At the MACE-MPA-0 (machine-learned potential) level, LiLuSTe (P3m1) (remark: without LO-TO splitting) shows a maximum zone-center phonon frequency (no LO-TO splitting) of 365 cm⁻¹.